{"formula": "LiAgTe (lithium silver telluride)", "sg": "No. 216", "case": "(110) face, t_film = 11.5 Å", "xc": "HSE06@PBE", "ionization energy [eV]": 4.82}
{"formula": "(010) arsenopyrite iron arsenic sulfide surface", "case": "t_film = 5.6 Å", "xc": "HSE06", "remark": "doubtful", "ionization energy [eV]": 5.30}
{"formula": "SnSSe", "sg": "No. 8", "case": "two-dimensional crystal, layer count 1", "xc": "PBE+D3(BJ)", "remark": "doubtful", "ionization energy [eV]": 6.09}
{"formula": "MoSSe", "sg": "No. 156", "case": "two-dimensional crystal, 4 monolayers", "xc": "SCAN", "remark": "doubtful", "ionization energy [eV]": 6.08}